Q: What does r2SCAN+rVV10 give for cubic Hg₄SiTe₆ [P2₁3, no. 198]?
A: The net magnetic moment μ is 0.00 μB/atom.

Task: estimate the r²SCAN result for VW6O12 [R-3] (remark: the magnetic order is undecided).
Answer: net magnetic moment μ 0.00 μB/atom